Computed values

When N(CH₃)₂ ligand loss, Mo((CH₃)₃CN)2(N(CH₃)₂)2(ads) → Mo((CH₃)₃CN)2(N(CH₃)₂)(ads) + N(CH₃)₂(ads), on Mo(110) with 14.3 Zn atoms/nm² preadsorbed (simulation cell of 1.75 nm² in the surface plane) is calculated with RPBE//rev-vdW-DF2 (remark: DFT didn't follow the whole path), the transition-state energy relative to the gas-phase reactant is 2.10 eV.
We ran binary-encounter-Bethe (BEB) theory on Hartree-Fock orbitals with an ωB97M-V threshold on gaseous V(SiH3)Cl3 (name: trichloro(silyl)vanadium) (remark: not checked against measurements) and found that its total electron impact ionisation cross-section at 10 eV is 0.0359 Å², its total electron impact ionisation cross-section at 12 eV is 0.130 Å² and its total electron impact ionisation cross-section at 15 eV is 1.49 Å².
We ran binary-encounter-Bethe (BEB) theory on G0W0 levels//ωB97X-D3(BJ) on gaseous SnH(OH)3 (name: hydridotrihydroxotin) (remark: not checked against measurements) and found that its Maxwellian electron-impact ionization rate coefficient at T_e = 2 eV is 1.2e-16 m³/s, its Maxwellian electron-impact ionization rate coefficient at T_e = 3 eV is 1.3e-15 m³/s, its Maxwellian electron-impact ionization rate coefficient at T_e = 5 eV is 1e-14 m³/s and its Maxwellian electron-impact ionization rate coefficient at T_e = 10 eV is 6e-14 m³/s.
When antipolar orthorhombic (Pbca) Hf0.5Zr0.5O2 with Ca on 6.25% of the cation sites and compensating vacancies on 3.12% of the O sites (clamped to the polar phase's (111) plane at +2% biaxial strain, in its own lowest orientation, one quasi-random Hf15Zr15Ca2O62 cell) is calculated with HSE06 on r2SCAN+rVV10 geometries (remark: not checked against measurements), the highest occupied level relative to that of the polar Pca2_1 film, aligned at the anions is -0.08 eV and the conduction-band-minimum shift from the polar Pca21 film's value, anion-aligned is 0.03 eV.
We ran HSE06 on r2SCAN geometries on an O atom (bonded to 1 In and 3 Zn at 1.95 to 2.13 Å) in amorphous In-Zn-O with In:Zn = 1:2 (pristine structure from quench run 6) (remark: such values missed their lab check; a learned potential made the glass) and found that its ¹⁷O NMR quadrupolar coupling parameter C_Q is -3.33 MHz.
We ran PBEsol on HSE06 geometries on a substitutional Mg impurity at the B site complexed with a substitutional Mg impurity at the B site in BN (F-43m) (charge -1, spin 1/2, about C2v symmetry, nucleus: N with 3 B at 1.51 to 1.53 Å and 1 Mg at 1.84 Å, 2.75 Å from the atom with the most spin, mean of 2 alike) and found that its isotropic part of the nitrogen-14 hyperfine tensor is 3.64 MHz, its ¹⁴N anisotropic hyperfine constant b (A∥ = a + 2b) is 6.69 MHz, its e²Qq/h (¹⁴N) is -2.24 MHz and its net spin within the atom's Voronoi cell is 0.115 electrons.
We ran r2SCAN with a full core hole on an O atom (neighbours Zn at 1.91 Å (which has 4 O), Zn at 2.00 Å (4 O), Zn at 2.11 Å (4 O), In at 2.16 Å (6 O)) in amorphous In-Ga-Zn oxide (In:Ga:Zn = 1:1:4) (defect-free, quenched sample 5, 1 eV broadening, energy scale calibrated to ZnO's measured peak) (remark: not checked against measurements; a learned potential made the glass) and found that its O K-edge peak absorption cross section (single peak) is 1.29 Mb.
We ran PBEsol on HSE06 geometries on C on O's site next to Sn on Hf's site in monoclinic HfO2 (P21/c) (charge -1, spin 1/2, on the O site with 4 Hf at a mean 2.20 Å, about C1 symmetry, nucleus: Sn with 5 O at 2.05 to 2.34 Å and 1 C at 2.06 Å, part of the defect, 2.06 Å from the atom with the most spin) (remark: this charge is never the stable one; the isotropic part lacks core polarization) and found that its a_iso(¹¹⁹Sn) is 621 MHz and its A_dip(¹¹⁹Sn) (A∥ = A_iso + 2A_dip) is -7.12 MHz.
We ran DFT-r2SCAN on Ca on Al's site next to Cl on O's site in α-Al2O3 (R-3c) (in its lowest form at each charge) (remark: the supercell may bias an open shell's anisotropy; not checked against measurements) and found that its strain derivative of the defect formation energy, dE_f/dε, for biaxial tension in the (001) plane, q = +2, E_F at the VBM is -473 meV/%, its rate of change of the formation energy with uniaxial-stress tensile strain along [100], q = +2, Fermi energy at the valence band edge, lowest value over orientations is -208 meV/% and its maximum strain derivative of the defect formation energy over orientations, uniaxial tension along [100], charge state +2, Fermi level at the VBM is -108 meV/%.
When Sr on Zn's site in Zn2SnO4 (P4122) (on the 4c site with 4 O neighbours at a mean 1.99 Å) is calculated with DFT-r2SCAN, the no. of unpaired electrons for defect charge +1 is 1 and the no. of unpaired electrons for defect charge 0 is 0.0.
When polar orthorhombic (Pca21) ZrO2 with Lu on 6.25% of the cation sites and compensating vacancies on 1.56% of the O sites (clamped to the polar phase's (111) plane at +2% biaxial strain, in its own lowest orientation, one quasi-random Zr30Lu2O63 cell) is calculated with r2SCAN+rVV10, the average Bader charge per Lu atom is 2.21 e, the average Bader charge per Zr atom is 2.69 e and the average Bader charge per O atom is -1.35 e.
We ran DFT-r2SCAN on Ti on Si's site with added H near the interface of nitrided SiO2 on the polar faces of 4H-SiC (3.1 Å into 4H-SiC from interface 1, Si face (0001) of 4H-SiC against nitrided SiO₂) (remark: one site in one model; its depth differs with its charge; not checked against measurements) and found that its dissociation energy to interstitial H 4.9 Å inside the 4H-SiC, Fermi level at the top of the 4H-SiC valence band is 1.67 eV, its H trapping energy relative to the H interstitial 4.9 Å into 4H-SiC (positive = bound), E_F at the gap center of 4H-SiC is 2.29 eV and its H trapping energy relative to the H interstitial 4.9 Å into 4H-SiC (positive = bound), E_F = E_C of 4H-SiC is 2.37 eV.
When an O atom (bonded to 3 In; 3.65 Å from the defect) at an O vacancy (charge 0; the missing O was bonded to 2 In and 1 Ga; nearest metals In at 1.7 Å, Ga at 1.9 Å, In at 2.4 Å, In at 3.4 Å and In at 3.4 Å) in amorphous In-Ga-O with In:Ga = 2:1 is calculated with DFT-r2SCAN (remark: not checked against measurements; a learned potential made the glass; it may ionize in a larger cell; with the core hole its sign may differ), the O 1s binding energy shift without final-state effects, relative to the O average in the defect-free film is -0.42 eV and the change in the atom's initial-state O 1s binding energy on introducing the defect is -0.06 eV.
When an O atom (neighbours Zn at 1.87 Å (which has 3 O), Zn at 1.94 Å (4 O), Zn at 2.03 Å (4 O), Zn at 2.14 Å (4 O); 2.28 Å from the defect) at an O vacancy (charge +2; the missing O was bonded to 1 In and 2 Zn; nearest metals Zn at 2.1 Å, Zn at 2.1 Å, In at 2.5 Å, In at 3.4 Å and Zn at 3.5 Å) in amorphous In-Zn-O with In:Zn = 1:1 is calculated with r2SCAN ΔSCF (remark: not checked against measurements; a learned potential made the glass; without the cell's charged background, about 0.2 eV higher per unit of positive charge), the ΔBE(O 1s) relative to the O mean in the defect-free film is 0.60 eV.
When a Ga atom (with a share of the trapped electrons; neighbours O at 1.84, 1.92 and 1.95 Å; nearest metal In at 2.67 Å; 3.8 Å from the defect) at interstitial H (charge -1; as a hydroxyl; nearest metals In at 2.5 Å, In at 2.5 Å, Zn at 2.9 Å, In at 2.9 Å and Zn at 3.0 Å) in amorphous phase of In-Ga-Zn-O with 2:1:3 cation stoichiometry is calculated with LAK ΔSCF on r2SCAN geometries (remark: not checked against measurements; a learned potential made the glass; metals trap two of the electrons, and in HSE06 such forms are almost never as stable as charge +1; includes a lasting rearrangement of the glass; without the cell's charged background, about 0.2 eV higher per unit of positive charge), the ΔBE(Ga 2p) relative to the Ga mean in the defect-free film is -0.46 eV.
When the etch step (*Br)(*SH)2ZnBr → the surface without it + ZnBr2(g) (ZnBr2 leaving; once the site has reacted with 2 HBr) on sphalerite-type ZnS(110), clean surface (lateral cell area of 1.22 nm²) is calculated with r2SCAN+rVV10, the zero-point correction to the reaction energy to the separated products is -0.03 eV.